According to PET-OMAD-S (machine-learned potential), an Ag_Zn center in LaZnSi (space group P-6m2) (site fraction 1/8) has a substitutional energy of 0.13 eV.

At the SevenNet-0 (machine-learned potential) level, a Fe_Hg center in wurtzite-stannite Cu2HgSiS4 (site fraction 1/4) shows a substitutional energy of -0.24 eV.

At the DFT-r2SCAN level, a Li_Cu center (4-fold site) in Sr2AgCu3As4 (space group C222) (site fraction 1/9) shows a substitutional energy of -1.30 eV.

At the DFT-PBEsol level, Ag substituting for Zn in ZnMn3O7 (space group R-3) (1 in 4) (remark: not the ground state) shows a substitutional energy of 3.36 eV.

According to MACE-MPA-0 (machine-learned potential), a Li_Pd center in Ti2IrPdCu2Al2 (space group P-4m2) (site fraction 1/4) has a substitutional energy of 1.63 eV.

At the DFT-r2SCAN level, an I_Se center (next to 3 Cd and 1 Zn) in Cd3ZnSe2Te2 (space group Pm) (site fraction 1/8) shows a substitutional energy of 1.37 eV.

At the DFT (LDA) level, a Mg_Ti center in TiPdSi (space group Pnma) (site fraction 1/8) (remark: doubtful: it includes the strain energy of another functional's geometry) shows a substitutional energy of 1.43 eV.

According to SevenNet-0+D3(BJ) (machine-learned potential), Si substituting for As (site 3 of 3) in Al7P2As5 (space group Imm2) (1 in 10) has a substitutional energy of 1.44 eV.